HSE06 on r²SCAN+rVV10 geometries predicts that neodymium-doped ZrO₂, antipolar orthorhombic phase (Pbca), 6.25% of cation sites doped, 1.56% of oxygen sites vacant as compensation (epitaxially strained to the (001) plane of the polar phase at 0% biaxial strain, in its own lowest-energy orientation, single Zr₃₀Nd₂O₆₃ SQS) (remark: not checked against measurements) has an energy relative to the polar Pca21 film of 0.6 meV per formula unit. PBEsol (partly with r²SCAN force constants) + T-matrix and Boltzmann transport gives a Zn interstitial in AlSb (aluminum antimonide) (F4̄3m) (neutral, defect concentration 1 × 10²⁰ cm⁻³) (remark: the same calculation in r2SCAN missed its lab check) a lattice thermal conductivity at 200 K of 28.8 W/(m K), a lattice thermal conductivity at 400 K of 16.3 W/(m K) and a lattice thermal conductivity at 600 K of 11.3 W/(m K).